| crystal | symmetry | system | method | remark | result |
|---|---|---|---|---|---|
| W(CH3C(CH2)(CH3)N)((CH3)3CN)(N(CH3)2)2 adsorbed on Si-terminated tetragonal WSi2(112) | - | - | rev-vdW-DF2 | - | shortest bond from adsorbate W to surface W 2.69 Å; shortest bond from adsorbate W to surface Si 2.78 Å; shortest bond from adsorbate C to surface Si 1.93 Å; shortest bond from adsorbate N to surface Si 1.75 Å; longest C-C bond length within the adsorbate 1.56 Å; longest W-N bond length within the adsorbate 2.50 Å |
| TiC (titanium carbide) | Fm-3m, no. 225 | randomly distributed Ti vacancies, 5.8 per 100 lattice sites, or 12% of the Ti sites | r2SCAN on PBEsol geometries | many defects may have changed form on relaxing; some light atoms bonded to each other | density of states at the Fermi level 0.27 states/(eV atom) |
| gaseous AlCl2(PH3) | - | name: dichloro(phosphine)aluminium | ωB97M-V without VV10//ωB97X-D3(BJ) | not checked against measurements | mean static electronic polarizability 14.0 Å³ |
| hexagonal molybdenum phosphide | - | - | RPBE + Boltzmann transport | the same calculation in r2SCAN missed its lab check | phonon-limited resistivity at 673 K (along a) 32.3 μΩ cm; phonon-limited resistivity at 673 K (along c) 24.5 μΩ cm; phonon-limited resistivity at 673 K (averaged over directions) 29.2 μΩ cm |
| intermediate in the aqueous cleavage of the Ge-O bond of Ge(OH)3-OSiH3 (a cluster model of SiGe's oxide) by HF2⁻ | - | 3 further explicit waters, etchant at 1 mol/L, associative path; at this point: adduct | B3LYP-D4/C-PCM | - | Ge-O distance (bond to the leaving group) 1.860 Å; Ge-F distance (new bond) 1.922 Å; angle between the new bond and the bond to the leaving group 179 degrees |
| interface-adjacent O vacancy for o-Hf0.5Zr0.5O2(100) on a-SiO2 | - | 1.8 Å into the orthorhombic Hf0.5Zr0.5O2 from interface 1, total charge 0, reaction: the O vacancy + H2 → 2 H on its cations | r2SCAN + transition-state theory with a kT/h prefactor | one path at one site in one model; not checked against measurements | log10 of the zero-point-corrected forward rate per second (at 125 °C) 8.0; log10 of the zero-point-corrected forward rate per second (at 400 °C) 10.2; log10 of the zero-point-corrected reverse rate per second (at 125 °C) -6.3; log10 of the zero-point-corrected reverse rate per second (at 400 °C) 1.8 |
| C11b molybdenum disilicide | - | - | optB88-vdW//rev-vdW-DF2 | not checked against measurements | harmonic free energy of formation at 200 °C -0.319 eV/atom; harmonic free energy of formation at 300 °C -0.316 eV/atom; harmonic free energy of formation at 400 °C -0.314 eV/atom |
| non-crystalline Al2O3 with 7.2 surface OH groups per square nanometer | - | reaction [C2H5O]* + MoOCl4 → Cl* + [C2H5O]MoOCl3 at a full inhibitor layer of ethanol (bound by EtOH + OH* → C2H5O* + H2O; 5.4 per nm²), less one molecule per cell,, 1.11 nm² cell, gas at 10 Pa | transition-state theory on HSE06-D3(BJ)//r2SCAN+rVV10 | not checked against measurements; an unconfirmed saddle; one patch of a glass that a learned potential made; the slab has a lower form; with estimated vibrations | Arrhenius activation energy of the reaction from the adsorbed state (400 °C) 0.50 eV; log10 of the rate constant of the reaction from the adsorbed state in s⁻¹ (400 °C) 9.5; log10 of the reaction probability per collision (400 °C) -2.5 |
| initially bare NiSi(010), in the setting Pnma, whose b is the shortest axis, after adsorbing 0.9 I per nm² | - | 1.13 nm² cell | r2SCAN+rVV10 | the starting surface has a lower form | number of broken back bonds in the cell 0.0 |
| AlN(10-10), with one F on each top Al and one H on each top N | - | etch step *AlF + *N + HF(g) + H2O(g) → *AlF-F + *N-H + H2O(g) (HF splitting its H-F bond over AlF and N, with H2O as the proton's relay), 0.93 nm² cell | rev-vdW-DF2//r2SCAN+rVV10 | not checked against measurements | activation barrier (from the adsorbed state) 2.30 eV; transition-state energy (relative to the separated reactants) 1.19 eV; reverse barrier (from the adsorbed products) 0.26 eV |
| transition state of the gas-phase silylation MoH2Cp2 + SiH4 → MoH2(SiH3)Cp + CpH | - | triplet path | ωB97X-D3(BJ) | - | Mo-C distance (breaking bond) 2.29 Å; Mo-C Mayer bond order (breaking bond) 1.17; H-Si distance (breaking bond) 1.92 Å; H-Si Mayer bond order (breaking bond) 0.23; Mo-Si distance (forming bond) 2.49 Å; Mo-Si Mayer bond order (forming bond) 0.78 |
| bixbyite dysprosia | - | phosphorus incorporated on the oxygen sublattice | r2SCAN meta-GGA | - | Bader charge of the P atom (defect charge +5) 2.31 e; Bader charge of the P atom (defect charge +1) -0.54 e; Bader charge of the P atom (defect charge -1) -1.65 e |